Calculated properties

r²SCAN gives cubic TlPdF$_3$ (#221) a minimum Pd–F interatomic distance of 2.15 angstrom and a minimum Tl–F interatomic distance of 3.04 angstrom. r2SCAN+U gives tetragonal NiPdUO$_6$ (#102) a minimum Pd–O interatomic distance of 1.99 angstrom, a minimum Ni–O interatomic distance of 2.04 angstrom and a minimum U–O interatomic distance of 2.07 angstrom. r²SCAN predicts that orthorhombic La$_2$Fe$_{25}$P$_{12}$ (#55) has a minimum Fe–P interatomic distance of 2.18 angstrom and a minimum La–P interatomic distance of 3.05 angstrom. r²SCAN gives Cu10In7 (C2/m) a Cu–Cu nearest-neighbor distance of 2.52 angstrom and a minimum Cu–In interatomic distance of 2.59 angstrom. r2SCAN+U predicts that triclinic Sr$_2$CoPdO$_6$ (#2) has a minimum Co–O interatomic distance of 1.85 angstrom, a minimum Pd–O interatomic distance of 1.95 angstrom and a minimum Sr–O interatomic distance of 2.43 angstrom. r²SCAN predicts that tetragonal Y$_5$Cu$_3$ (#123) has a minimum Y–Cu interatomic distance of 2.97 angstrom. r2SCAN+U gives tetragonal SrCd$_2$MnF$_8$ (#82) a minimum Mn–F interatomic distance of 2.10 angstrom, a minimum Cd–F interatomic distance of 2.25 angstrom and a minimum Sr–F interatomic distance of 2.42 angstrom. r²SCAN predicts that monoclinic LaCuAg$_2$ (#15) has a minimum Cu–Ag interatomic distance of 2.66 angstrom and a minimum La–Cu interatomic distance of 3.08 angstrom.